DFT results

According to B2GP-PLYP-D3(BJ)//ωB97X-D3(BJ), e + Sn(GeH3)Cl3 → Cl + Sn(GeH3)Cl2+ + 2e (dissociative ionization, gas phase) (remark: not checked against measurements) has a thermochemical threshold energy at 0 K of 11.13 eV. At the harmonic transition-state theory on RPBE//rev-vdW-DF2 level, breakdown of Mo(PF2)2(PF3)3 already adsorbed on molybdenum (110) into Mo(PF2)2(PF3)2* and PF3* (remark: a bond is so stretched that an adsorbate may be little more than its pieces; the barrier may be too low, as DFT didn't follow the whole path) shows a log10 of the forward rate constant in s⁻¹ (200 °C) of 10.6, a log10 of the forward rate constant in s⁻¹ (300 °C) of 11.0 and a log10 of the forward rate constant in s⁻¹ (400 °C) of 11.3. At the r²SCAN + T-matrix and Boltzmann transport level, silicon at the antimony position in GaSb-I (charge -1, no free-carrier scattering, 1e20 defects/cm³) (remark: this method missed its lab check on dopants that give free carriers; the defect's scattering is probably a little low) shows a lattice thermal conductivity at 200 K of 37.9 W/(m K), a lattice thermal conductivity at 400 K of 20.1 W/(m K) and a lattice thermal conductivity at 600 K of 13.1 W/(m K). According to TASK on r²SCAN+rVV10 geometries, a polar Pca2_1 Hf0.5Zr0.5O2(001) slab between the (110) faces of two molybdenum electrodes shorted together (8 cation planes thick, ordered alloy, bcc Mo strained to fit the film, abrupt single-domain model, polarization counted from cubic fluorite, with 1/2 O removed for each outermost cation at its top interface, polarized away from the top interface) (remark: not checked against measurements) has an out-of-plane electric field in the film (negative if it opposes the polarization) of -0.1 MV/cm. At the rev-vdW-DF2 level, (3-dimethylaminopropyl)dimethylindium adsorbed on bare Cu(111) (coverage 1.14 per nm², intact) (remark: partly dissociated, with a bond stretched by over 18%; at best metastable, as a reacted form is lower in r2SCAN+rVV10) shows a shortest bond from adsorbate In to surface Cu of 2.86 Å. At the r²SCAN level, an O vacancy (charge +1; the missing O was bonded to 2 Ga and 1 Zn; nearest metals Zn at 1.5 Å, Ga at 1.8 Å, Ga at 3.0 Å, Ga at 3.1 Å and Ga at 3.3 Å) in a-Ga-Zn-O (cation ratio Ga:Zn = 1:1) (remark: not checked against measurements; a learned potential made the glass; this form is never the stable one in HSE06) shows a standard deviation of the whole ESR pattern from In, Ga and H hyperfine splittings of 87.3 mT, a standard deviation of the whole ESR pattern from In, Ga and H hyperfine splittings (without the nucleus that adds most) of 2.7 mT and a participation ratio of the spin (as a share of a cell of about 160 atoms) of 0.039. According to r²SCAN, a Ga atom (bonded to 5 O; 2.94 Å from the defect) at an O vacancy holding one H (charge -1; as H on metal; the missing O was bonded to 3 Ga; nearest metals Ga at 1.5 Å, Ga at 1.7 Å, Ga at 2.2 Å, Ga at 2.9 Å and Ga at 3.4 Å) in Ga2O3 (amorphous) (remark: such values missed their lab check; a learned potential made the glass; metals trap two of the electrons, and in HSE06 such forms are almost never as stable as charge +1; includes a lasting rearrangement of the glass) has a quadrupole coupling C_Q of ⁷¹Ga of 15.9 MHz and a field-gradient asymmetry η of 0.15. At the RPBE on rescaled r²SCAN geometries level, a freestanding 0.8 nm thick membrane with (0001) surface orientation, made of hexagonal MoP (P-6m2, no. 187) (5 atomic layers, both faces Mo-terminated, with 5.5 O atoms/nm² adsorbed in an ordered layer on the top face, 300 K, current along [11-20]) (remark: not checked against measurements; for the clean film: functionals differ widely on its moments) shows a ratio to the clean film's ballistic conductance (along the same crystal direction) of 0.608. At the RPBE on r²SCAN geometries level, the recoil ejection of SiF from the surface of Cl-terminated Si(111) (initially one Cl per surface Si) with 7.8 Cl atoms per nm² replaced by F (kick along the outward normal to the group SiF as a whole, which has 3 Si-Si bonds to the surface and whose Si lies 1.61 Å below the highest atom, 1.15 nm² cell at 0 K) (remark: the same calculation in r2SCAN missed its lab check on differences between elements' cohesive energies) shows a frozen-atom removal energy (to take neutral SiF far away with every atom frozen) of 5.19 eV. According to r²SCAN+rVV10, (1-ethyl-1,4-cyclohexadiene)(ethylbenzene)ruthenium adsorbed on a full inhibitor layer of acetic acid (bound by AcOH + NH2* → C2H3O2* + NH3; 4.3 per nm²) on NH2/NH-terminated amorphous Si3N4 (4.3 NH2/nm², 4.3 NH/nm²) (1.16 nm² cell) (remark: not checked against measurements; crowded by its periodic images; one patch of a glass that a learned potential made; the slab has a lower form) has a molecular adsorption energy (negative if bound) of -0.97 eV. According to RPBE//rev-vdW-DF2, NH3 overlayer on W(110) (1.14 nm² cell) has a mean adsorption energy per adsorbate (negative if bound) (0.9 per nm²) of -0.76 eV, a mean adsorption energy per adsorbate (negative if bound) (3.5 per nm²) of -0.59 eV, a mean adsorption energy per adsorbate (negative if bound) (5.3 per nm²) of -0.39 eV and a mean adsorption energy per adsorbate (negative if bound) (7.0 per nm²) of -0.23 eV. According to r²SCAN on r²SCAN+rVV10 geometries, a surface Co atom (bonded to 9 Co, and to O of the adsorbate; 0.2 Å above the adsorbate-free surface's top heavy atom) beside intact adsorbed HCOOH on bare Co(0001) slab (coverage 1.19 per nm²) has a Bader charge of Co (ground state) of 0.18 e, a Bader charge of Co (with the core hole, counting its charge) of 0.07 e, a local spin moment of Co (ground state) of 1.84 μB and a local spin moment of Co (with the core hole) of 0.56 μB. At the transition-state theory on CCSD(T)//PBE0-D3(BJ) level, the gas-phase reaction Ti(NHtBu)(NMe2)3 → Ti(NH2)(NMe2)3 + Me2C=CH2 (remark: not checked against measurements) shows a log10 of the high-pressure rate constant in s⁻¹ (200 °C) of -18.7, a log10 of the high-pressure rate constant in s⁻¹ (300 °C) of -13.1 and a log10 of the high-pressure rate constant in s⁻¹ (400 °C) of -9.2. According to CCSD(T)//ωB97X-D3(BJ), the gas-phase dissociative electron attachment e⁻ + TeMe(vinyl) → Te(vinyl) + CH3⁻ (remark: not checked against measurements) has a thermochemical threshold energy at 0 K of 2.16 eV. At the r²SCAN+rVV10//rev-vdW-DF2 level, brookite TiO2 (remark: not checked against measurements) shows a harmonic enthalpy of formation at 298 K (from solid Ti and O2 gas at 1 bar) of -3.374 eV/atom. According to LDA, defective anatase TiO2 (8 f.u. cell, 2 Ti → W, 1 Ti vacancy) (lowest arrangement found, stress-free, space group P2, the ideal anatase cell's axes a ≤ b) (remark: not checked against measurements) has a lattice constant a of 3.790 Å, a lattice constant b of 3.790 Å, a lattice constant c of 9.273 Å, a volume per formula unit of 33.29 Å³ and a largest deviation of a cell angle from 90° of 0.8 degrees. According to PBEsol ΔSCF on r²SCAN+rVV10 geometries, an F atom (bonded to Si of the surface) of reacted BF3 (split into BF2 (on Co) and F (on Si)) on clean Si-Co-Si trilayer-terminated CoSi2(111) (coverage 0.91 per nm²) (remark: its lab check passed, but had no case like this; other products may be lower) has a core-level F 1s binding energy (from the Fermi level, calibrated to one measured line) of 684.59 eV. At the PBE0-D3(BJ)//ωB97X-D3(BJ) level, the gas-phase dissociation La(tBu)Cl2 → LaCl2 + tBu (remark: not checked against measurements) shows a bond dissociation energy at 0 K of 2.39 eV. At the r²SCAN+rVV10 level, the ligand transfer O* + SF4 → O-SF3* + F*, which hands F to a top In atom (originally bonded to 5 O) on In2O3 (bixbyite), (111) surface, no adsorbates (1.78 nm² cell) shows a zero-point correction to the activation barrier (from the adsorbed state) of -0.01 eV, a zero-point correction to the transition-state energy (relative to the separated reactants) of 0.00 eV and a zero-point correction to the adsorption energy before reaction of 0.01 eV. According to ωB97M-V/C-PCM//B3LYP-D4, the aqueous SiF3-OSi(OH)2F + F⁻ reaction (Si–O cleavage, SiO2 cluster model) (3 further explicit waters, etchant at 1 mol/L, associative path) (remark: this method missed its lab check) has a Gibbs energy of the reactant complex relative to the separated reactants (25 °C) of -2.3 kJ/mol, a Gibbs energy of the first intermediate relative to the separated reactants (adduct, 25 °C) of -55.2 kJ/mol, a Gibbs energy of the second transition state relative to the separated reactants (Si-O forms, 25 °C) of -32.4 kJ/mol, a Gibbs energy of the second intermediate relative to the separated reactants (adduct, 25 °C) of -46.2 kJ/mol, a Gibbs energy of the third transition state relative to the separated reactants (Si-O breaks and 2 H transfers, 25 °C) of -4.4 kJ/mol and a Gibbs energy of the product complex relative to the separated reactants (25 °C) of -42.2 kJ/mol. At the PBEsol level, the Ruddlesden-Popper phase Sr3Ti2O7 with 4 Ba substituted for Sr in a cell of 2 formula units (lowest arrangement found, stress-free, space group Fmm2, the ideal Ruddlesden-Popper cell's axes a ≤ b) (remark: not checked against measurements) shows a lattice constant a of 3.950 Å, a lattice constant b of 3.950 Å, a lattice constant c of 20.978 Å, a volume per formula unit of 163.68 Å³, a mean bond angle at the anions that join octahedra of 175.9 degrees and a largest deviation of a cell angle from 90° of 0.1 degrees. According to HSE06 on r²SCAN geometries, an O atom (bonded to 2 In, 1 Ga and 1 Zn; 3.64 Å from the defect) at interstitial H (charge -1; as H on metal; nearest metals Zn at 1.8 Å, In at 1.9 Å, Zn at 2.9 Å, Ga at 3.0 Å and Zn at 3.2 Å) in amorphous In-Ga-Zn oxide (In:Ga:Zn = 1:1:2) (remark: such values missed their lab check; a learned potential made the glass; usually not the lowest form at this charge) has a quadrupole coupling C_Q of ¹⁷O of 2.75 MHz. According to rev-vdW-DF2, the reaction Ir(C2H4)2(Cp)* + O* → Ir(cyclo[CCHCHCHCH])(C2H4)2* + OH* on Ir(211) (remark: this method missed its lab check) has an activation barrier from the separately adsorbed reactants of 1.08 eV. According to LAK on r²SCAN geometries, a Zn atom (bonded to 4 O and 1 H; to 4 O without the defect; 2.23 Å from the defect) at an O vacancy holding one H (charge -1; as H on metal; the missing O was bonded to 1 In and 3 Zn; nearest metals Zn at 1.6 Å, Zn at 1.8 Å, In at 2.0 Å, Zn at 2.1 Å and Zn at 3.5 Å) in amorphous mixed oxide of indium, gallium and zinc in the atomic proportions 1:1:4 (remark: such values missed their lab check; a learned potential made the glass; it may ionize in a larger cell; metals trap two of the electrons, and in HSE06 such forms are almost never as stable as charge +1) has a quadrupole coupling C_Q of ⁶⁷Zn of -20.0 MHz. At the r²SCAN level, the Σ5 (310)[001] symmetric tilt grain boundary in CsCl-type RuAl shows a shortest Al-Al distance of 2.65 Å, a shortest Al-Ru distance of 2.41 Å and a shortest Ru-Ru distance of 2.57 Å. According to r²SCAN+rVV10//rev-vdW-DF2, the reaction Rh(CH2CHCH)* → Rh* + CH2CHCH* on Al/Rh-terminated RhAl(110) (remark: this method puts whole depositions too far uphill) has a reaction energy (each species adsorbed separately) of 0.66 eV. At the PBEsol level, zinc at the copper position in θ-CuAl2 (I4/mcm, no. 140) (remark: not checked against measurements) shows a lowest principal value of the elastic dipole (positive if it expands the crystal) of 2.7 eV, a middle principal value of the elastic dipole (positive if it expands the crystal) of 2.7 eV and a highest principal value of the elastic dipole (positive if it expands the crystal) of 3.0 eV. According to r²SCAN, an O atom (bonded to 4 In at 2.11 to 2.41 Å) in a-In-Zn-O (cation ratio In:Zn = 5:1) (defect-free, quenched sample 1) (remark: such values missed their lab check; a learned potential made the glass) has a quadrupole coupling C_Q of ¹⁷O of 2.92 MHz and a field-gradient asymmetry η of 0.36. According to LDA, t-HfO2:Al (P42/nmc) with 6.25% Al on the cation sublattice and 1.56% charge-compensating V_O on the O sublattice (clamped to the polar phase's (111) plane at -1% biaxial strain, in its own lowest orientation, one quasi-random Hf30Al2O63 cell) (remark: the same calculation in r2SCAN+rVV10 missed its lab check; the tetragonal cell is distorted, and is tetragonal only on average) has a mean static permittivity (at fixed strain) of 26.9, a static permittivity normal to the film (at fixed strain, with its fourfold axis at about 55° to the film's normal) of 28.8, a lowest principal static permittivity (at fixed strain) of 20.3, a middle principal static permittivity (at fixed strain) of 26.6 and a highest principal static permittivity (at fixed strain) of 33.8. According to a collision-limit estimate on ωB97M(2)//PBE0-D3(BJ), the gas-phase reaction Ge(guan)2 → Ge(guan) + guan (guan: N,N'-diisopropyl-2-dimethylamidoguanidinato) (remark: not checked against measurements) has a log10 of an upper bound on the high-pressure rate constant in s⁻¹ (200 °C) of -11.3, a log10 of an upper bound on the high-pressure rate constant in s⁻¹ (300 °C) of -5.6 and a log10 of an upper bound on the high-pressure rate constant in s⁻¹ (400 °C) of -1.6. According to r²SCAN, a Si dangling bond with mixed back-bonding (two C, one N) near nitrided-SiO$_2$-covered 4H-SiC(11$\bar{2}$0) (0.6 Å into the 4H-SiC from interface 2, total charge 0, reaction: Si-H + HF → Si-F + H2) (remark: one path at one site in one model; not checked against measurements) has a forward barrier of 1.32 eV, a reverse barrier of 2.01 eV and a reaction energy (final less initial state) of -0.69 eV. According to PBEsol, randomly distributed substitutional Si on Nb sites in hexagonal NbSi2 (P6_222, no. 180) (12.2 per 100 lattice sites, or 37% of the Nb sites) (remark: the lattice partly rebuilt itself on relaxing) has a density of 4.65 g/cm³ and a volume change from the perfect crystal with as many sites (uncertain by 0.5 points or more) of 3.3 %.